1. amorphous InGaZnO4 with a low mass density of 5.53 g cm⁻³, O atom (neighbours Zn at 1.98 Å (which has 4 O), In at 2.15 Å (6 O), In at 2.40 Å (6 O), In at 2.40 Å (5 O)), non-defective cell, melt-quench realization 6, spectrum broadened by 1 eV, photon energies calibrated using the experimental ZnO peak: r2SCAN with a full core hole (remark: not checked against measurements; a learned potential made the glass) X-ray absorption cross-section σ at O K-edge peak 1 of 2 1.03 Mb, X-ray absorption cross-section σ at the 2nd of 2 O K-edge peaks 0.84 Mb